Calculated properties

Sn₄NiMg [I4/mcm] by r2SCAN => formation energy from the elements 0.01 eV per atom